When a single W adatom on Cu(100) with both in-plane lattice constants reduced by 3% is calculated with r2SCAN+rVV10 (remark: the adatom is metastable, as it's lower once it enters or rearranges the surface; functionals disagree on its spin), the shortest distance to an Cu atom at the most stable adsorption site is 2.50 angstrom, the adatom height at the lowest-energy site, relative to the outermost atom of the clean surface is 1.82 angstrom, the Bader charge at the preferred adsorption site is 0.27 e and the abs(ms) of the adatom from Hirshfeld partitioning, lowest-energy adsorption site is 3.33 Bohr magnetons.